Simulation summary

- free pair of neutral palladium and silver atoms, lowest unrestricted SCF solution located: scalar-relativistic r2SCAN net unpaired electron count at an internuclear distance of 1.5 Å 1, net unpaired electron count at an internuclear distance of 1.6 Å 1, net unpaired electron count at an internuclear distance of 1.8 Å 1, net unpaired electron count at an internuclear distance of 2 Å 1, net unpaired electron count at an internuclear distance of 2.2 Å 1, net unpaired electron count at an internuclear distance of 2.4 Å 1
- gas-phase dissociation In(allyl)2⁻ → In(allyl) + allyl⁻: ωB97M-V//ωB97X-D3(BJ) (remark: not checked against measurements; a structure keeps a stray imaginary mode) dissociation energy at 0 K 1.67 eV
- amorphous oxide of In and Ga in the atomic ratio 3:1, Ga atom (bonded to 4 O; 2.89 Å from the defect) at an O vacancy holding two H (charge 0; as two H on metals; the missing O was bonded to 1 In and 2 Ga; nearest metals Ga at 1.8 Å, In at 2.2 Å, Ga at 2.5 Å, Ga at 2.9 Å and Ga at 3.5 Å): HSE06 on r2SCAN geometries (remark: such values missed their lab check; a learned potential made the glass) quadrupole interaction constant C_Q of the ⁷¹Ga nucleus 11.5 MHz
- the reaction Al(C2H5)I2* → Al(C2H5)I* + I* on Al-terminated Al3Ti(110): rev-vdW-DF2 (remark: this method missed its lab check) forward activation barrier from the adsorbed reactant 0.04 eV, transition-state energy referenced to the vapour-phase reactant -2.03 eV
- reaction MoCp2* + O* → Mo(Cp)* + cyclo[CH(O)CHCHCHCH]* on Mo(110): rev-vdW-DF2 (remark: this method puts whole depositions too far uphill) Δ_rE for separately adsorbed species 1.54 eV
- ferroelectric orthorhombic (Pca2_1) Hf₀.₇₅Zr₀.₂₅O₂ with 3.12% uncompensated oxygen vacancies (per O site), cell and ions relaxed to zero stress, single Hf₂₄Zr₈O₆₂ SQS cell: r2SCAN+rVV10 Born effective charge Z* of Hf (average) 5.25 e, Born effective charge Z* of Zr (average) 4.92 e, Born effective charge Z* of O (average) -2.67 e
- dissociative electron capture by gaseous SiFBrI₂ to give SiFBrI⁻ and atomic iodine: CCSD(T)//ωB97X-D3(BJ) (remark: not checked against measurements) minimum energy thermochemically required for the reaction at 0 K -0.04 eV
- bare W(110), ordered monolayer of the sulfonic acid C10H5F17O3S (R-SO3H → RSO3* + ½ H2, R = 1H,1H,2H,2H-perfluorodecyl), 2.83 molecules per nm², 1 per cell: BEEF-vdW on rev-vdW-DF2 geometries (remark: this kind of calculation missed its lab check; such changes were mostly too negative) work function change upon coating -1.87 eV
- amorphous 1:3:6 indium-gallium-zinc oxide, O atom (bonded to 2 Ga and 1 Zn at 1.78 to 2.16 Å), quenched structure 2, no defects: r²SCAN (remark: such values missed their lab check; a learned potential made the glass; the sign means little, as η is near 1) ¹⁷O QCC (C_Q) 4.66 MHz, EFG asymmetry parameter η 0.93
- gaseous GeH3⁺, singlet, cation of: germyl radical: ωB97X-D3(BJ) energy of zero-point vibrations 0.584 eV
- amorphous oxide of In and Zn in the atomic ratio 1:1, O atom (bonded to 2 In and 2 Zn at 1.92 to 2.13 Å), quenched structure 2, no defects: r²SCAN (remark: such values missed their lab check; a learned potential made the glass) ¹⁷O QCC (C_Q) 1.47 MHz, EFG asymmetry parameter η 0.54
- CH₃I on the Ni/Si-terminated (111) surface of NiSi: r2SCAN+rVV10//rev-vdW-DF2 (remark: the same calculation in rev-vdW-DF2 missed its lab check) adsorption energy E_ads (negative = bound) -0.70 eV, energy of formation from CH₄(g), HI(g) and H₂(g) 0.03 eV
- CH3CH2CH3 adsorbed on Al-terminated γ-TiAl(110): rev-vdW-DF2 (remark: this method missed its lab check on binding energies) Gibbs free energy change on adsorption (harmonic) at 200 °C and 10 Pa 0.81 eV, Gibbs free energy change on adsorption (harmonic) at 300 °C and 10 Pa 1.02 eV, Gibbs free energy change on adsorption (harmonic) at 400 °C and 10 Pa 1.22 eV
- gaseous BH2Et⁺, doublet, cation of: ethylborane: ωB97X-D3(BJ) shortest central atom–ligand distance d(B–H) 1.178 Å, largest B–H separation between centre and ligand 1.190 Å, r(B-C) (center to ligand) 1.741 Å, smallest C–B–H valence angle 101 °, max. bond angle C-B-H 118 °, H–B–H angle 133 °
- reaction SiH2OCH3* → SiHOCH3* + H* on Si-terminated ZrSi2(021) (axes c < a < b): RPBE//rev-vdW-DF2 (remark: not checked against measurements) Δ_rE for separately adsorbed species 0.00 eV
- 4H-silicon carbide, interstitial Ta atom (Taᵢ): DD-RSH-CAM (remark: a lower state may be missing; spin-orbit coupling matters here, and is left out; less sure for a partly filled d or f shell; a charge may not be stable; an unsure finite-size correction; this method missed its lab check) charge-state transition level (+5/+4) referenced to the VBM 0.08 eV, charge-state transition level (+5/+4) under the CBM 3.25 eV
- NO adsorbed on Pt(111), in-plane cell area 1.29 nm²: rev-vdW-DF2 (remark: a forced packing, past saturation) φ (coverage 13.2 nm⁻²) 5.87 eV, mean atoms-in-molecules (Bader) net charge per adsorbate at 13.2 per square nanometre -0.25 e, φ (coverage 14.8 nm⁻²) 6.68 eV, mean atoms-in-molecules (Bader) net charge per adsorbate at 14.8 per square nanometre -0.38 e
- OH-terminated α-cristobalite SiO₂(101) bearing 4.9 single Si–OH groups per square nanometer, N atom (in C8H23HfN4; bonded to H, N and Hf; accepting an H bond from O) of the adsorbed product of the step O-Hf(NEtMe)3* + Me2NNH2 → O-Hf(NEtMe)2(NHNMe2)* + HNEtMe (earlier: Hf(NEtMe)4 binds at O-H and loses NEtMe as HNEtMe), 0.61 nm⁻² coverage: HSE06 ΔSCF on r2SCAN+rVV10 geometries (remark: its lab check passed, but had no case like this; the product may have lower forms) N 1s binding energy (referenced to the vacuum level of the adsorbate-free surface, calibrated to one measured line) 403.75 eV
- clean Si(001)-2x1, rebonded SB-stepped, reaction SiH4(g) → SiH3* + H* (dissociative adsorption) at two neighbouring rebonded atoms at a step's foot (bare Si and bare Si), A = 4.73 nm² per surface cell: r2SCAN+rVV10 (remark: this method missed its lab check on barriers; a structure isn't fully relaxed; the steps were kept buckled, though a level form with spins is lower in some methods) reverse reaction barrier 2.15 eV
- otherwise clean GaAs(001)-c(4×4)β, reaction Cl* → Cl(g) (desorption of a radical) at a surface As atom, a neighbouring As bears nothing, the dimer is the middle one of its block, 1.28 nm² cell: rev-vdW-DF2//r2SCAN+rVV10 (remark: not checked against measurements; the surface rearranged as it relaxed) ΔE_des 1.98 eV
- clean (001) face of TiSi₂ in the C54 structure, surface Ti atom (bonded to 7 Si, and to O and C of the adsorbate; level with the adsorbate-free surface's top heavy atom; one of 2 alike) beside intact adsorbed W(CO)6, 0.64 nm⁻² coverage: RPBE ΔSCF on r2SCAN+rVV10 geometries (remark: its lab check passed, but had no case like this; the thin slab distorts; the surface is metastable, as it has a lower form; at best metastable, as a reacted form is lower) titanium 2p3/2 core-electron binding energy shift (ΔCEBE) from the same level in the substrate 0.63 eV
- o-Hf₀.₅Zr₀.₅O₂(100)/a-Al₂O₃ heterostructure, Al atom (bonded to 6 O at 1.92 to 2.01 Å; 1.0 Å into the amorphous Al2O3 from the interface) in a stack: HSE06 ΔSCF (remark: atoms' shifts narrowly missed their lab check; one small model of the interface; the alloy is an ordered stand-in; the frozen core made Al's shifts 12% off in test molecules) Al 2p CLS vs. mean BE inside a-Al₂O₃ 0.25 eV
- clean Cu(111) compared with amorphous HfO₂ with an OH density of 6.7 nm⁻², initial uptake of tetrakis(dimethylamido)zirconium with no inhibitor, 10 Pa precursor partial pressure: transition-state theory on r2SCAN+rVV10 (no better than guessing on published processes) (remark: this method missed its lab check on sticking probabilities; first steps on ideal surfaces, not a film's selectivity; one patch of a glass that a learned potential made; this approach missed its lab check on selectivity; uptake on Cu(111) may be too high; uptake on HfO2 may be too high) log10[uptake rate on Cu(111) / uptake rate on HfO₂] at 150 °C 0.0, log10[uptake rate on Cu(111) / uptake rate on HfO₂] at 250 °C 0.0, log10[uptake rate on Cu(111) / uptake rate on HfO₂] at 350 °C 0.0
- CH₂CCH₂* on Ir(111): rev-vdW-DF2 (remark: this method missed its lab check on binding energies) Gibbs free energy change on adsorption (harmonic) at 200 °C and 10 Pa -1.29 eV, Gibbs free energy change on adsorption (harmonic) at 300 °C and 10 Pa -1.01 eV, Gibbs free energy change on adsorption (harmonic) at 400 °C and 10 Pa -0.74 eV
- InGaZnO₄ quenched into the amorphous state at 3 K ps⁻¹, O atom (bonded to 3 In and 1 Zn; 3.80 Å from the defect) at an O vacancy holding one H (charge -1; as H on metal; the missing O was bonded to 2 In and 1 Ga; nearest metals Ga at 1.7 Å, In at 1.8 Å, In at 2.2 Å, Ga at 3.3 Å and Zn at 3.5 Å): r²SCAN (remark: such values missed their lab check; a learned potential made the glass; it may ionize in a larger cell; metals trap two of the electrons, and in HSE06 such forms are almost never as stable as charge +1) ¹⁷O QCC (C_Q) -1.71 MHz, EFG asymmetry parameter η 0.54
- the gas-phase reaction GeMe3(NEtMe) → GeHMe3 + MeN=CHMe: transition-state theory on CCSD(T)//PBE0-D3(BJ) (remark: not checked against measurements) log10 of the HPL rate constant k∞ in s⁻¹ at 200 °C -22.0, log10 of the HPL rate constant k∞ in s⁻¹ at 300 °C -15.8, log10 of the HPL rate constant k∞ in s⁻¹ at 400 °C -11.4
- fourth transition state in the aqueous cleavage of the Si-N bond of Si(NH2)2F-NHSiH3 (a cluster model of silicon nitride) by water (helped by H3PO4), 3 further explicit waters, etchant at 1 mol/L, associative path; at this point: 2 H transfers: B3LYP-D4/C-PCM Si(central)–N(leaving) bond length 1.820 Å, magnitude of the unstable-mode frequency 209 cm⁻¹
- monoclinic hafnia [#14], S-on-O substitution (SO), charge -1, spin 1/2, on the O site with 3 Hf at a mean 2.08 Å, about C1 symmetry, nucleus: Hf with 7 O at 2.05 to 2.24 Å, 3.49 Å from the atom with the most spin: r2SCAN on HSE06 geometries (remark: hardly checked against measurements for such a metal; the orbital term is left out, and may be large; the isotropic part lacks core polarization) isotropic hyperfine coupling constant of ¹⁷⁷Hf 3.75 MHz, ¹⁷⁷Hf dipolar HFC A_dip (A∥ = A_iso + 2A_dip) -0.35 MHz
- gaseous BCl2(O2CH), name: dichloro(formato)borane: ωB97M-V//ωB97X-D3(BJ) (remark: not checked against measurements) IE_v 11.50 eV, IE_ad 10.56 eV, adiabatic electron affinity (EA_a) 0.80 eV, anion vertical detachment energy 2.65 eV
- Ru (ruthenium) [#194], freestanding nanowire (growth direction [21̄1̄0], diameter 0.62 nm), 6 atoms/cell: PBEsol on rescaled r2SCAN geometries (remark: this method missed its lab check on elements' work functions) workfunction ϕ 4.56 eV
- gas-phase reaction Al(CH3CH(CH2)CH3)2(acac) → Al(CH3CH(CH2)CH3)(acac)(CH3) + CH3CHCH2, acac: acetylacetonate: transition-state theory on ωB97M(2)//PBE0-D3(BJ) with Lindemann falloff (remark: the same calculation in ωB97M-V missed its lab check on main-group rates) log10 k(T, p) in s⁻¹ for T = 300 °C, p = 100 Pa, bath gas N₂ -9.3
- F-covered Ge(111), reaction H2(g) + F* → H* + HF(g) (exchange with a surface group; the two bonds swap partners) at a surface Ge atom, 1.25 nm² cell: RPBE//r2SCAN+rVV10 (remark: not checked against measurements) ΔE‡ (from the adsorbed state) 1.74 eV, apparent barrier referenced to separated reactants 1.75 eV